## InAlAs2 (P-4m2), on the lattice of InAlP2
HSE06 results
calculated minimum direct energy gap: 2.164 eV

## CuAu-ordered In₀.₅Ga₀.₅Sb, applied [110]–[001] shear of +3.6%
PBEsol results
energy difference ΔE with respect to the unstrained lattice: 3.941 meV/atom
shearing stress (τ): 1.126 GPa

## CeAlGe (I4₁md), under uniaxial strain of -3% in the [100] direction
PBEsol results
V/N: 21.3 Å³/atom

## W₃ReS₅Se₃ (P3m1)
r2SCAN+D3(BJ) results
unit cell dimension a: 3.210 Å
unit-cell parameter c: 25.27 Å
density ρ: 8.358 g/cm3
mean nearest-neighbor separation: 2.433 Å

## WCo₂ (P3̄m1), in the FeCo₂ lattice
PBEsol results
mean nearest-neighbor separation: 2.395 Å
mean distance d_avg of the 12 nearest atoms from the W site: 2.498 Å

## MoSTe (P3m1), (0001) in-plane biaxial strain of +1%
HSE06 results
remark: doubtful: the step to a band edge, which was taken from another method's bands, may not hold here
calculated energy band gap: 0.00 eV

## Al₆PAs₄Sb (R3)
PET-OMAD-S (machine-learned potential) results
C44: 29.08 GPa

## O3-sodium cobalt oxide (R3̄m)
SevenNet-0 (machine-learned potential) results
V/N: 9.6 Å³/atom